Within CCSD(T)//ωB97X-D3(BJ), the vapor-phase elimination of atomic F from Nb(SiH₃)F₄ to give Nb(SiH₃)F₃ (remark: not checked against measurements) is found to have a bond dissociation energy (BDE) at 0 K of 5.28 eV.
Within PBE0-D3(BJ)//ωB97X-D3(BJ), the gas-phase dissociation GaMe2(hmds) → GaMe(hmds) + CH3 (hmds: bis(trimethylsilyl)amido) (remark: not checked against measurements) is found to have a bond dissociation energy (BDE) at 0 K of 3.13 eV.
Within r2SCAN-D4//ωB97X-D3(BJ), the gas-phase dissociation CoCp(CO)(py) → CoCp(CO) + pyridine (py: pyridine) (remark: not checked against measurements; the double hybrid and the other functionals disagree; a ground state's spin is unsure) is found to have a bond dissociation energy (BDE) at 0 K of 0.67 eV.
the gas-phase dissociation Se(NH2)(NHtBu) → Se(NHtBu) + NH2 was studied in ωB97M-V//ωB97X-D3(BJ) (remark: not checked against measurements), where its bond dissociation energy (BDE) at 0 K equals 2.22 eV.
Within r2SCAN-D4//ωB97X-D3(BJ), the removal of OAc from gaseous Cr(OAc)₃ to leave Cr(OAc)₂ (remark: not checked against measurements) is found to have a bond dissociation energy (BDE) at 0 K of 3.70 eV.
the gas-phase dissociation P(SiMe3)Cl2 → P(SiMe3)Cl + Cl was studied in ωB97M-V//ωB97X-D3(BJ) (remark: not checked against measurements), where its bond dissociation energy (BDE) at 0 K equals 3.45 eV.
Within PBE0-D3(BJ)//ωB97X-D3(BJ), the gas-phase dissociation PtMe2(PMe3) → PtMe2 + PMe3 (remark: not checked against measurements) is found to have a bond dissociation energy (BDE) at 0 K of 1.83 eV.
Within CCSD(T)//ωB97X-D3(BJ), the removal of O₂CH from gaseous Cu(O₂CH)₂ to leave Cu(O₂CH) (remark: not checked against measurements) is found to have a bond dissociation energy (BDE) at 0 K of 3.72 eV.
Within r2SCAN-D4//ωB97X-D3(BJ), the gas-phase dissociation In(OH)(Me-amd)2 → In(Me-amd)2 + OH (Me-amd: N,N'-dimethylacetamidinato) (remark: not checked against measurements) is found to have a bond dissociation energy (BDE) at 0 K of 3.76 eV.
the gas-phase dissociation BH(iPr)2 → B(iPr)2 + H was studied in CCSD(T)//ωB97X-D3(BJ) (remark: not checked against measurements), where its bond dissociation energy (BDE) at 0 K equals 4.43 eV.
the gas-phase dissociation VCl3(OtBu) → VCl3 + OtBu was studied in ωB97M-V//ωB97X-D3(BJ) (remark: not checked against measurements), where its bond dissociation energy (BDE) at 0 K equals 3.26 eV.
Within ωB97M-V//ωB97X-D3(BJ), the gas-phase dissociation LaCl2(OtBu) → LaCl(OtBu) + Cl (remark: not checked against measurements) is found to have a bond dissociation energy (BDE) at 0 K of 5.39 eV.
Within ωB97M-V//ωB97X-D3(BJ), the gas-phase reaction NbF₅(C4H8O) → NbF₄(C4H8O) + F (thf: tetrahydrofuran) (remark: not checked against measurements) is found to have a bond dissociation energy (BDE) at 0 K of 5.37 eV.
the gas-phase dissociation Hf(NMe2)3(O2CH) → Hf(NMe2)3 + O2CH was studied in B2GP-PLYP-D3(BJ)//ωB97X-D3(BJ) (remark: not checked against measurements), where its bond dissociation energy (BDE) at 0 K equals 6.16 eV.
the gas-phase dissociation AsH(OiPr)2 → As(OiPr)2 + H was studied in PBE0-D3(BJ)//ωB97X-D3(BJ) (remark: not checked against measurements), where its bond dissociation energy (BDE) at 0 K equals 2.79 eV.
the gas-phase dissociation Mo(vtms)(CO)4 → Mo(vtms)(CO)3 + CO (vtms: vinyltrimethylsilane) was studied in B2GP-PLYP-D3(BJ)//ωB97X-D3(BJ) (remark: not checked against measurements; a structure keeps a stray imaginary mode), where its bond dissociation energy (BDE) at 0 K equals 1.34 eV.
Within ωB97M-V//ωB97X-D3(BJ), the gas-phase dissociation NbO(OH)(OiPr)2 → NbO(OiPr)2 + OH (remark: not checked against measurements) is found to have a bond dissociation energy (BDE) at 0 K of 5.09 eV.
Within B2GP-PLYP-D3(BJ)//ωB97X-D3(BJ), the gas-phase dissociation VO(OEt)3 → VO(OEt)2 + OEt (remark: not checked against measurements; a structure keeps a stray imaginary mode) is found to have a bond dissociation energy (BDE) at 0 K of 4.10 eV.
the gas-phase dissociation FeCpEt(CO)2 → FeEt(CO)2 + Cp was studied in B2GP-PLYP-D3(BJ)//ωB97X-D3(BJ) (remark: not checked against measurements; spin-contaminated), where its bond dissociation energy (BDE) at 0 K equals 3.60 eV.
Within B2GP-PLYP-D3(BJ)//ωB97X-D3(BJ), PH₂(hmds)(g) → PH₂(g) + hmds(g) (hmds: bis(trimethylsilyl)amido) (remark: not checked against measurements) is found to have a bond dissociation energy (BDE) at 0 K of 3.41 eV.
the gas-phase dissociation Hf(GeH3)(NMe2)3 → Hf(GeH3)(NMe2)2 + NMe2 was studied in r2SCAN-D4//ωB97X-D3(BJ) (remark: not checked against measurements), where its bond dissociation energy (BDE) at 0 K equals 4.14 eV.
Within CCSD(T)//ωB97X-D3(BJ), the gas-phase dissociation MoCl2(PMe3) → MoCl(PMe3) + Cl (remark: not checked against measurements) is found to have a bond dissociation energy (BDE) at 0 K of 4.00 eV.
Within PBE0-D3(BJ)//ωB97X-D3(BJ), the gas-phase dissociation ScCp2H → ScCpH + Cp (remark: not checked against measurements) is found to have a bond dissociation energy (BDE) at 0 K of 4.34 eV.